DFT results

Ag4Cu [#129] by MEAM (force field) => volume 15.8 Å³/atom
Sc6Pd2Ga3Sn [I4mm] by r²SCAN => bulk modulus 87 GPa
CdZn2Se2Te(11-20) surface [#156], 6.3 Å film by rev-vdW-DF2 => ionization energy 5.57 eV
Sc4CNSe2 [#10], neutral carbon vacancy (VC), 32-atom cell by GGA-PBEsol => density of states within about 0.4 eV of the Fermi level 0.333 states/eV per atom
CaSb2O4 [#12] by SevenNet-l3i5 (machine-learned potential) (remark: doubtful: it relaxed to a cell whose proportions differ from the given one's by over 8%) => bulk modulus 22 GPa
Mn2Ga2Si, (0001) film, about 10 Å thick (on the ordered crystal's own axes), with Pb for the outermost Ga by vdW-DF-cx => work function 4.10 eV
TaAt4 [#12], substitutional tellurium impurity at the astatine site (TeAt) (site 3 of 3), 1 in 24 by r2SCAN+D3(BJ) => calculated gap between filled and empty levels 0.000 eV
Sc2MnFeCGe2(010) surface [#8], 3.7 Å film by BLYP => net magnetic moment 0.45 μB/atom
chalcopyrite ZnSiAs2, substitutional ruthenium impurity at the silicon site (RuSi), 1 in 8 by HSE (remark: doubtful: it includes the strain energy of another functional's geometry) => substitution energy 1.28 eV
MgSiPAs [#9] by SCAN => hole mass (harmonic mean over directions) 0.319 m_e
HfZr2AlN [Cmcm] by HSE => calculated band gap 0.00 eV
Hf4SnC2Bi [P-6m2], Ga substituting for Sn, 1 in 4 by r2SCAN+SOC => density of states within about 0.4 eV of the Fermi level 0.376 states/eV per atom
Ti3AlC2 [P63/mmc], S substituting for C, 1 in 16 by r²SCAN => density of states within about 0.4 eV of the Fermi level 0.326 states/eV per atom
chalcopyrite CuBS2, substitutional nickel impurity at the boron site (NiB), 1 in 10 by TM => net spin moment of the cell 2.925 μB, largest spin moment on one atom 1.190 μB
Rb3LuF6 [C2/m], (010) surface, 6.6 Å film by GGA-PBEsol => ionization energy 6.17 eV
RbAg3Te2 [#12] by GGA-PBEsol => formation energy -0.36 eV/atom
GeBi2Te4 [#166], substitutional silicon impurity at the tellurium site (SiTe) (3-fold site), 6.25% Si by r2SCAN+rVV10 => lattice constant a 4.293 Å, lattice constant c 41.24 Å, mean distance from the doped site to its 3 nearest neighbours 2.793 Å, change in volume per atom -3.666 %
CaZn3F8 [#8], neutral fluorine vacancy (VF) (site 4 of 8), 36-atom cell, from the pure elements by DFT-LDA (remark: doubtful: it includes the strain energy of another functional's geometry) => formation energy 5.54 eV
CaPtZn3(110) surface [#63], 15.4 Å film by SOGGA => calculated band gap 0.00 eV
MgSc6In [#123] by r²SCAN => density of states within about 0.4 eV of the Fermi level 1.405 states/eV per atom
ordered Hf0.5Zr0.5Zn2 [#216], neutral zinc vacancy (VZn), 24-atom cell, from the pure elements by mBEEF (remark: doubtful: it includes the strain energy of another functional's geometry) => formation energy 1.81 eV
ZrW2O8 [#164], sheet, 2 layers by HSE06+D3(BJ) => calculated band gap 4.90 eV; vs measured: bulk ZrW2O8 (P213): band gap 4.0 eV (powder)
Y2ScRh3 [P4/mmm], (101) surface, 9.4 Å film by r²SCAN => work function 3.02 eV
Sr2IrRh4Sb3 [P-4m2], neutral Rh vacancy (site 1 of 3), 30-atom cell, from the pure elements by r²SCAN => formation energy 1.16 eV
hexagonal ZrO, substitutional lithium impurity at the zirconium site (LiZr) (3-fold site), 1 in 18 by r²SCAN => substitution energy 2.60 eV
Pb3O4 [#55], substitutional copper impurity at the lead site (CuPb) (site 2 of 2), 1 in 12 by HSE12s => calculated widest gap near the Fermi level 2.359 eV, calculated gap between filled and empty levels 2.359 eV, net spin moment of the cell 1 μB, largest spin moment on one atom 0.800 μB; vs measured: undoped Pb3O4 (red lead, P42/mbc): band gap 2.14 eV
V3Mn2Al2 [#166] by PBEsol+DMFT => largest lasting moment of a d shell in the paramagnet 0.952 μB, largest instantaneous moment of a d shell 2.245 μB
HfVS2Se2 [Cm], sheet, 1 layer by r2SCAN+D3(BJ) => density of states within about 0.2 eV of the Fermi level 0.258 states/eV per atom, spin polarisation near the Fermi level 64.41 %, largest spin moment on one atom 1.343 μB
Pb5SnTe6 [#10] by r²SCAN => lattice constant a 7.978 Å, lattice constant b 4.599 Å, lattice constant c 11.28 Å
BaCa2LaAg4 [R-3m] by HSE => density of states within about 0.4 eV of the Fermi level 0.594 states/eV per atom
SnTaO3 [C2] by HSE (remark: doubtful: the gap is so narrow that the bands may be crossed or inverted) => calculated band gap 0.12 eV
UAsTe [P4/nmm], Se substituting for Te, 1 in 8 by HSE => net spin moment of the cell 19.78 μB, largest spin moment on one atom 2.671 μB